Computed values

When the etch step (*O)3SiCl + HF(g) + H2O(g) → (*O)3SiF + HCl(g) + H2O(g) (HF replacing Cl, with H2O as the proton's relay) on α-cristobalite SiO2(101) with 4.9 single silanols per nm² (1.63 nm² cell) is calculated with transition-state theory on HSE06-D3(BJ)//r2SCAN+rVV10 with a ωB97M-V cluster correction (remark: r2SCAN+rVV10 missed its lab check on barriers), the log10 of the rate constant of crossing the barrier in s⁻¹ (from the adsorbed state, 25 °C) is -7.4, the log10 of the rate constant of crossing the barrier in s⁻¹ (from the adsorbed state, 250 °C) is 1.0 and the log10 of the rate constant of crossing the barrier in s⁻¹ (from the adsorbed state, 600 °C) is 5.4.